Calculations on HgInF₃ (Pm-3m) with vdW-DF-cx (remark: without LO-TO splitting) yield a highest zone-center phonon of 450 cm⁻¹.